Calculated properties

Q: What does a mean-field microkinetic model on optB88-vdW//rev-vdW-DF2 (worse than guessing on published processes) give for HfN-on-HfN(100) thermal ALD (Hf/N-terminated starting surface, HfCl4 pulse, then NH3 pulse, then H2 pulse) (doses: 10 Pa for 2 s then 100 Pa for 10 s then 100 Pa for 10 s, with 5 s purges) (remark: this model missed its lab check; the model lacks some of a nitride's states, so a lack of growth may be false; no growth of HfN; that may be false, as this functional puts deposition too far uphill)?
A: The net Hf growth per cycle (100 °C) is 0.00 atoms/nm², the net N growth per cycle (100 °C) is 0.0068 atoms/nm², the net Hf growth per cycle (200 °C) is 0.00 atoms/nm², the net N growth per cycle (200 °C) is 0.00 atoms/nm², the net Hf growth per cycle (300 °C) is 0.00 atoms/nm² and the net N growth per cycle (300 °C) is 0.00 atoms/nm².

Q: What does a mean-field microkinetic model on RPBE//rev-vdW-DF2 (worse than guessing on published processes) give for thermal ALD of HfSi on Si-terminated HfSi(210) (axes b < c < a) from HfCp2Cl2, then SiHCl3, then H2 (doses: 10 Pa for 2 s then 100 Pa for 10 s then 100 Pa for 10 s, with 5 s purges) (remark: this model missed its lab check; the model has no sink for the precursor's carbon, so any that stays limits growth; some by-products' volatility is assumed; no growth of HfSi; that may be false, as this functional puts deposition too far uphill; the amount may depend on the film's assumed reach)?
A: The net Hf growth per cycle (300 °C) is 0.00 atoms/nm² and the net Si growth per cycle (300 °C) is 0.00 atoms/nm².